With optB88-vdW//rev-vdW-DF2, we obtain for CO adsorbed on Al/Ni-terminated NiAl(110) precovered with 4.3 CO per nm² (0.94 nm² cell) (remark: the same calculation in rev-vdW-DF2 missed its lab check on clean surfaces) an adsorption energy (negative values indicate binding) of -1.20 eV and a shift in adsorption energy vs. the clean surface (positive if weaker) of 0.03 eV.

With rev-vdW-DF2//r2SCAN+rVV10, we obtain for chlorine adatom on the clean GaN (10-10) surface (coverage 1.01 per nm²) (remark: not checked against measurements) an E_ads (negative for stable adsorption) of -2.66 eV and an E_ads (vs. ½ Cl₂) of -1.24 eV.